DFT results

InGaAlAs3 (P3m1) by LDA (remark: without LO-TO splitting) → top zone-centre optical mode 361 1/cm
SrAgNiAs2 (I-4m2) by PBEsol (remark: without LO-TO splitting) → top zone-centre optical mode 220 1/cm
SiGe7 (P3m1), -4.5% uniaxial strain along [0001] by Tersoff (force field) (remark: without LO-TO splitting) → top zone-centre optical mode 451 1/cm
Zr2HfCN2 (P3m1) by PET-OMAD-S (machine-learned potential) (remark: without LO-TO splitting) → top zone-centre optical mode 600 1/cm
Hg2PBr (P3m1) by PET-OMAD-S (machine-learned potential) (remark: without LO-TO splitting) → top zone-centre optical mode 177 1/cm
AlSc4N5 (R-3m) by PBE (remark: without LO-TO splitting) → top zone-centre optical mode 678 1/cm
SnGe2N4 (Imma) by PET-OMAD-S (machine-learned potential) (remark: without LO-TO splitting) → top zone-centre optical mode 770 1/cm
CuGaSTe (R3m), +1% uniaxial strain along [0001] by PET-MAD-S 1.6 (machine-learned potential) (remark: without LO-TO splitting) → top zone-centre optical mode 376 1/cm